DFT results

the gas-phase reaction HfCpCl3 + Si(OCH3)(OSiH3)3 → Hf(OSi(OSiH3)3)Cl3 + cyclo[CH(CH3)CHCHCHCH], second reactant: a molecular model of a methoxy group; surface modeled: silica / ωB97X-D3(BJ) / Hf-O distance (new bond in the first product) 1.91 Å / Hf-O Mayer bond order (new bond in the first product) 1.09 / Hirshfeld charge on the Hf in the first product 0.70 e / C-C distance (new bond in the second product) 1.53 Å / C-C Mayer bond order (new bond in the second product) 1.04 / Hirshfeld charge on the C at the reaction site in the second product -0.11 e
second TS in the aqueous Hf-O bond-breaking reaction between HF and the Hf(OH)3-OHf(OH)3 cluster model of HfO2, 3 further explicit waters, etchant at 1 mol/L, a path on which the metal first binds the new group; at this point: Hf-O breaks and H transfer / B3LYP-D4/C-PCM / Hf-O distance (bond to the leaving group) 3.067 Å / magnitude of the imaginary frequency 74 cm-1
second intermediate in the aqueous cleavage of the Hf-O bond of Hf(OH)2F-OHf(OH)3 (a cluster model of HfO2) by H2O2 (keeping its O-O bond), 3 further explicit waters, etchant at 1 mol/L, a path on which the metal first binds the new group; at this point: with the bond whole and a new group other than water on the metal / B3LYP-D4/C-PCM / Hf-O distance (bond to the leaving group) 2.174 Å
intermediate of the gas-phase reaction Hf(CH3O)3Cp + HOSiH2OSiH2OH → Hf(OSiH2OSiH2OH)(CH3O)3 + CpH, singlet, whose only reacting bonds are the old H-O and the new Hf-O and the new H-C; path: direct proton transfer from the second OH; second reactant: a molecular model of a pair of neighbouring silanols; surface modeled: silica / ωB97X-D3(BJ) / Hf-O distance (bond that the reaction forms) 2.37 Å / Hf-O Mayer bond order (bond that the reaction forms) 0.32 / H-C distance (bond that the reaction forms) 1.10 Å / H-C Mayer bond order (bond that the reaction forms) 0.91 / H-O distance (bond that the reaction forms) 3.62 Å / H-O Mayer bond order (bond that the reaction forms) 0.00
gaseous HfOBr⁻, singlet, anion of: bromooxohafnium / ωB97X-D3(BJ) / Hf-O distance 1.765 Å / Hf-Br distance 2.602 Å / Br-Hf-O angle 118 degrees
gaseous Hf(OH)2 / PBE0-D3(BJ) / Hf-O distance (centre to ligand) 1.893 Å / intrinsic atomic orbital charge on the central Hf 0.72 e / Bader charge on the central Hf 1.40 e
gas-phase reaction HfCl4 + Si(OCH3)(OSiH3)3 → Hf(CH3O)Cl3 + SiCl(OSiH3)3, second reactant: a molecular model of a methoxy group; surface modeled: silica / ωB97X-D3(BJ) / Hf-O distance (new bond in the first product) 1.87 Å / Hf-O Mayer bond order (new bond in the first product) 1.17 / Hirshfeld charge on the Hf in the first product 0.71 e / Si-Cl distance (new bond in the second product) 2.06 Å / Si-Cl Mayer bond order (new bond in the second product) 1.12 / Hirshfeld charge on the Si at the reaction site in the second product 0.57 e
gaseous HfOI2, name: diiodooxohafnium / ωB97X-D3(BJ) / Hf-O distance 1.737 Å / Hf-I distance (center to ligand) 2.699 Å / I-Hf-I angle 128 degrees / I-Hf-O angle 116 degrees